Computed values

| formula | symmetry | theory | width of hyperbolic range [eV] | mean interband ε2 from 800 to 2500 nm |
|---|---|---|---|---|
| Y4Pt2Zn | R-3m | r2SCAN | 0.00 | 40 |
| BaMg2PtGe | I4mm | r2SCAN | 0.00 | 17 |
| Ca2Pd3CuGe4 | P-4m2 | r2SCAN | 0.00 | 35 |
| BaPt2Ga5 | Immm | r2SCAN | 0.00 | 34 |
| YAu5Al2 | Immm | r2SCAN | 0.00 | 50 |
| BaSnBi | Cmcm | r2SCAN+rVV10 | 0.00 | 32 |
| ScPd14Cu | P4/mmm | r2SCAN | 0.00 | 54 |
| LaZn10Al2 | Fmmm | r2SCAN | 0.00 | 55 |
| Ca4ZnIn | C2/c | r2SCAN | 0.00 | 42 |
| Y3Rh5Si2 | P4/mbm | r2SCAN | 0.00 | 35 |
| Ca6MgZn5 | Cmmm | r2SCAN | 0.00 | 12 |
| SrPt2CuGa | I-4m2 | r2SCAN | 0.00 | 30 |